| formula | symmetry | case | method | remark | result |
|---|---|---|---|---|---|
| CoCuSi2 | Pmc21 | (010) surface, 16.9 Å film | r2SCAN | doubtful: it includes the strain energy of another functional's geometry | E_surf 1.82 J m⁻² |
| SiO2 | Ima2 | - | PBEsol | - | unit-cell parameter a 9.872 angstrom; unit-cell parameter b 8.576 angstrom; length of lattice vector c 5.121 angstrom |
| B2 cesium chloride | - | neutral Cs vacancy, 32-site supercell, μ_Cs at the Cs-rich limit | PBE+D3(BJ) | doubtful: it includes the strain energy of another functional's geometry | ΔEf 4.90 eV |
| Zr2CO | R-3m | (10-10) surface, 5.7 Å film | LDA | - | workfunction 4.15 eV |
| Sn2GeSiO8 | P2 | neutral Sn-on-Ge antisite, 48-atom cell, from the pure elements | RPBE | doubtful: it includes the strain energy of another functional's geometry | ΔEf 1.43 eV |
| ZrPtSi | F-43m | (110) slab, 10.7 Å thick film | SCAN | doubtful: it includes the strain energy of another functional's geometry | E_surf 2.23 J m⁻² |
| barium plumbate | Imma | - | r2SCAN | - | formation energy -1.96 eV/atom |
| Si3C | P-4m2 | - | GFN1-xTB (tight binding) | - | density of electronic states g(E) within roughly 0.4 eV on either side of the Fermi level 0.111 states/eV per atom |
| MgCdS2 | R3m | (11-20) surface, 6.1 Å film | PBEsol | - | E_surf 0.56 J m⁻² |
| ordered CoBr0.5Cl2.5 | Amm2 | - | LDA | doubtful: it includes the strain energy of another functional's geometry | formation energy -0.80 eV/atom |
| SiGe3N4O2 | P1 | - | PBE | - | Hill shear modulus 66.88 GPa; E_Hill 161.1 GPa; ω_max(Γ) of the simulation cell 952.5 cm-1; mixing enthalpy with respect to Cmc21 Si2N2O and Cmc21 Ge2N2O 2.455 meV per atom; polycrystalline Poisson's ratio ν (Hill average) 0.205; polycrystalline longitudinal sound velocity 6.672 km s⁻¹ |
| InGa2Al3N6 | Cm | - | PBE | - | average electron effective mass 0.21 m_e |